DFT results

- Ga1 Rh1 Se3, zinc replacing gallium in a sheet, 1 in 4: r²SCAN+D3(BJ) substitution energy 0.8 eV
- I1 K5 O2 Pd1 [P4/mmm, #123], strontium replacing potassium (14-fold site), 1 in 20: HSE substitution energy -0.4 eV
- Al2 Nb2 Ti1 [P4/mbm, #127], molybdenum replacing titanium, 1 in 6: GGA-PBEsol substitution energy 0.3 eV
- Al12 Nb3 Ta1 [P2/m, #10], gallium replacing aluminum (site 1 of 6), 1 in 24: r²SCAN-L (remark: doubtful: it includes the strain energy of another functional's geometry) substitution energy 0.2 eV
- In2 O7 Si2 [Fd3̄m, #227], rhenium replacing indium, 1 in 8: r²SCAN+rVV10 substitution energy 3.6 eV
- Ca5PdGa2 [Fmmm], In substituting for Ga, 1 in 8: HSE (remark: doubtful: it relaxed to a cell whose proportions differ from the given one's by over 8%) substitution energy 0.2 eV
- Mo2V2S3Se5 [P3m1], Bi substituting for V (next to 6 Se), 1 in 6: N12 (remark: doubtful: it includes the strain energy of another functional's geometry) substitution energy 4.1 eV
- HfRhNiZn [I-4m2], Mo substituting for Hf, 1 in 8: HSE substitution energy 2.4 eV